Calculated properties

| compound | symmetry | functional | result |
|---|---|---|---|
| iodine dioxide fluoride (IO2F) | P212121, No. 19 | r2SCAN with spin–orbit coupling | spin-orbit-induced spin splitting in the valence band 29 meV; k-linear spin-splitting coefficient of the valence band 0.23 eV Å; SOC-induced conduction-band spin splitting 110 meV; SOC-induced spin-splitting parameter α (conduction band) 0.67 eV Å |
| Fr2YAgF6 | Fm-3m, No. 225 | r2SCAN with spin–orbit coupling | spin-orbit-induced spin splitting in the valence band 0.00 meV; k-linear spin-splitting coefficient of the valence band 0.00 eV Å; SOC-induced conduction-band spin splitting 0.00 meV; SOC-induced spin-splitting parameter α (conduction band) 0.00 eV Å |
| C7HClKNO4 | P21/c, No. 14 | r2SCAN with spin–orbit coupling | spin-orbit-induced spin splitting in the valence band 0.00 meV; k-linear spin-splitting coefficient of the valence band 0.00 eV Å; SOC-induced conduction-band spin splitting 0.00 meV; SOC-induced spin-splitting parameter α (conduction band) 0.00 eV Å |
| Tl4AtCl3 | Cmmm | r2SCAN with spin–orbit coupling | spin-orbit-induced spin splitting in the valence band 0.00 meV; k-linear spin-splitting coefficient of the valence band 0.00 eV Å; SOC-induced conduction-band spin splitting 0.00 meV; SOC-induced spin-splitting parameter α (conduction band) 0.00 eV Å |
| Ga7S10 | R32, No. 155 | r2SCAN with spin–orbit coupling | spin-orbit-induced spin splitting in the valence band 5 meV; SOC-induced conduction-band spin splitting 17 meV |
| RaAcAgS3 | C2/m, No. 12 | r2SCAN with spin–orbit coupling | spin-orbit-induced spin splitting in the valence band 0.00 meV; k-linear spin-splitting coefficient of the valence band 0.00 eV Å; SOC-induced conduction-band spin splitting 0.00 meV; SOC-induced spin-splitting parameter α (conduction band) 0.00 eV Å |
| AgAuGa2Se4 | I-4, No. 82 | r2SCAN with spin–orbit coupling | spin-orbit-induced spin splitting in the valence band 12 meV; k-linear spin-splitting coefficient of the valence band 0.27 eV Å; SOC-induced conduction-band spin splitting 7 meV; SOC-induced spin-splitting parameter α (conduction band) 0.66 eV Å |
| CsLaCdTe3 | Cmcm | r2SCAN with spin–orbit coupling | spin-orbit-induced spin splitting in the valence band 0.00 meV; k-linear spin-splitting coefficient of the valence band 0.00 eV Å; SOC-induced conduction-band spin splitting 0.00 meV; SOC-induced spin-splitting parameter α (conduction band) 0.00 eV Å |
| Cs3AgCr2O8 | P-3m1, No. 164 | r2SCAN with spin–orbit coupling | spin-orbit-induced spin splitting in the valence band 0.00 meV; k-linear spin-splitting coefficient of the valence band 0.00 eV Å; SOC-induced conduction-band spin splitting 0.00 meV; SOC-induced spin-splitting parameter α (conduction band) 0.00 eV Å |
| C24H32Cl4N8O2Pt | P-1, No. 2 | r2SCAN with spin–orbit coupling | spin-orbit-induced spin splitting in the valence band 0.00 meV; k-linear spin-splitting coefficient of the valence band 0.00 eV Å; SOC-induced conduction-band spin splitting 0.00 meV; SOC-induced spin-splitting parameter α (conduction band) 0.00 eV Å |
| Pb8Y6OF32 | R-3, No. 148 | r2SCAN with spin–orbit coupling | spin-orbit-induced spin splitting in the valence band 0.00 meV; k-linear spin-splitting coefficient of the valence band 0.00 eV Å; SOC-induced conduction-band spin splitting 0.00 meV; SOC-induced spin-splitting parameter α (conduction band) 0.00 eV Å |
| YAB (yttrium aluminium borate) | - | r2SCAN with spin–orbit coupling | spin-orbit-induced spin splitting in the valence band 0.00 meV; SOC-induced conduction-band spin splitting 0.00 meV |
| CoSb2-type rhodium diphosphide | - | r2SCAN with spin–orbit coupling | spin-orbit-induced spin splitting in the valence band 0.00 meV; k-linear spin-splitting coefficient of the valence band 0.00 eV Å; SOC-induced conduction-band spin splitting 0.00 meV; SOC-induced spin-splitting parameter α (conduction band) 0.00 eV Å |
| Fr2TlYBr6 | Fm-3m, No. 225 | r2SCAN with spin–orbit coupling | spin-orbit-induced spin splitting in the valence band 0.00 meV; k-linear spin-splitting coefficient of the valence band 0.00 eV Å; SOC-induced conduction-band spin splitting 0.00 meV; SOC-induced spin-splitting parameter α (conduction band) 0.00 eV Å |
| Cs2TlF5 | C2/m, No. 12 | r2SCAN with spin–orbit coupling | spin-orbit-induced spin splitting in the valence band 0.00 meV; k-linear spin-splitting coefficient of the valence band 0.00 eV Å; SOC-induced conduction-band spin splitting 0.00 meV; SOC-induced spin-splitting parameter α (conduction band) 0.00 eV Å |
| Rb2MgPd2O6 | C2/m, No. 12 | r2SCAN with spin–orbit coupling | spin-orbit-induced spin splitting in the valence band 0.00 meV; k-linear spin-splitting coefficient of the valence band 0.00 eV Å; SOC-induced conduction-band spin splitting 0.00 meV; SOC-induced spin-splitting parameter α (conduction band) 0.00 eV Å |